DFT results

ωB97X-D3(BJ) run on the reactant complex of the gas-phase ligand exchange TaH(CH3)2Cl2 + BH3 → TaH2(CH3)Cl2 + BH2CH3, singlet finished: Ta-C bond length (bond that breaks during the reaction) = 2.16 angstrom, Ta-C Mayer bond order (bond broken by the reaction) = 1.13, B-H bond length (bond that breaks during the reaction) = 1.26 angstrom, B-H Mayer bond order (bond broken by the reaction) = 0.61, r(Ta–H) for the bond made in the reaction = 2.03 angstrom, tantalum-hydrogen bond order from Mayer analysis for the bond that the reaction forms = 0.32
r2SCAN run on Mo in Im-3m, cubic, Ta_Mo-C_i pair, 108-site supercell finished: Ta–C separation in the most stable configuration found = 2.22 angstrom